Simulation summary

AsGa(100) slab [P4₂/mnm], 17.3 Å thin film
functional: GGA-PBEsol
ionization energy: 5.04 eV
experiment: AsGa (F-43m): ionisation energy 5.4 eV (single crystal, (100) face, 298 K, photoemission yield spectroscopy)

AgS₃ScSn(010) slab [Cmcm], 13.7 Å thin film
functional: HSE06
ionization energy: 5.48 eV

Cd₂MgSSe₂(112̄0) slab [P3m1], 3.9 Å thin film
functional: GGA-PBEsol
ionization energy: 5.86 eV

K₂S₄SrZn₂(010) slab [C2/m], 4.0 Å thin film
functional: GGA-PBEsol
ionization energy: 4.59 eV

Al₂Ga₂NP₃(112̄0) slab [R3m], 5.5 Å thin film
functional: LDA
ionization energy: 5.52 eV

monoclinic AsFeO₄(001) slab, 11.0 Å thin film
functional: GGA-PBEsol
remark: not the ground state
ionization energy: 6.05 eV

BaO(101̄0) slab [P6₃/mmc], 11.7 Å thin film
functional: r²SCAN+D3(BJ)-ATM
ionization energy: 2.89 eV
experiment: BaO (Fm-3m): ionisation energy 5 eV (photoemission threshold)

Al₂NP(010) slab [Cm], 3.5 Å thin film
functional: r²SCAN+D4
ionization energy: 6.18 eV

Pt₃S₅Se₅Ti₂ [Cm], two-dimensional crystal, 2 layers thick
functional: r²SCAN
remark: doubtful
ionization energy: 6.01 eV

GaO₄V(110) slab [Cmcm], 4.6 Å thin film
functional: HSE03
ionization energy: 9.35 eV

K₂MoO₂S₂(001) slab [C2/c], 8.2 Å thin film
functional: GGA-PBEsol
ionization energy: 5.87 eV

As₃In₆P₂Sb(110) slab [P2/m], 10.3 Å thin film
functional: r²SCAN
ionization energy: 4.43 eV

HgMgS₃Zn(010) slab [Imm2], 8.0 Å thin film
functional: r²SCAN
ionization energy: 6.00 eV

CdIn2GeAs4 [I-42m], (100) surface, 6.0 Å film
functional: HSE06
ionization energy: 5.16 eV

As₂SiSr, (110)-oriented film, approximately 10 Å thick, indexed in the ordered unit cell, with P on the outermost As sites
functional: WC
ionization energy: 3.97 eV

Rb2KRhF6 [Fm-3m], (110) surface, 6.3 Å film
functional: HSE06
ionization energy: 5.77 eV